1. tetragonal Hf8Sn [I4/mmm]: HSE06 calculated band gap 0.00 eV
2. tetragonal BaGeP2(1 1 0) [I-42d], 5.1 Å film: GGA-PBEsol calculated band gap 1.09 eV
3. NiAs-type NiPo(10-10), 14.4 Å film: HSE12s calculated band gap 0.00 eV
4. PuSb [Fm-3m]: HSE12s calculated band gap 0.00 eV
5. rhombohedral CaPtAl2(11-20) [R3m], 6.5 Å film: GGA-PBEsol calculated band gap 0.00 eV
6. Ir2Al8Ge [C2/m]: r2SCAN+SOC calculated band gap 0.00 eV
7. monoclinic Mn2Ni3 [C2/m]: PBEsol+DMFT calculated band gap 0.00 eV
8. rhombohedral B2PSb(11-20) [R3m], 10.4 Å film: HSE06 calculated band gap 0.66 eV